Calculated properties

| crystal | symmetry | case | theory | remark | formation energy ΔEf with the Fermi level at the center of the bandgap [eV] |
|---|---|---|---|---|---|
| shandite-type Co3InSnS2 | - | In vacancy, in the growth that favours it most | r²SCAN with HSE06 band edges | - | 2.59 |
| Bi7Ta3O18 | P1 | Bi vacancy, site 1a at 0.9 0.7 0.41, in the growth that favours it most | r²SCAN with HSE06 band edges | - | 0.92 |
| Zn2SeS | P3m1 | Al substitutional on Zn, site 1b at 1/3 2/3 0.48, in the growth that favours it most | r²SCAN with HSE06 band edges | - | -0.14 |
| Ga2AlSb3 | I-4m2 | Al-on-Ga antisite, in the growth that favours it most | r²SCAN+rVV10 with HSE06 band edges | - | 0.03 |
| Ca2VO4Cl | Pbcm | S substitutional on Cl, in the growth that favours it most | r²SCAN with HSE06 band edges | - | 1.18 |
| CdGa4As4Se | R3m | Se-on-As antisite, site 3a at 0 0 0.05, in the growth that favours it most | r²SCAN with HSE06 band edges | - | -0.02 |
| KBi2CuS4 | Cmc2_1 | S interstitial, in the growth that favours it most | r²SCAN with HSE06 band edges | further charges may be stable | 1.23 |
| Mg2GeSe4 | Pnma | Se-on-Ge antisite, in the growth that favours it most | r²SCAN with HSE06 band edges | further charges may be stable | 1.75 |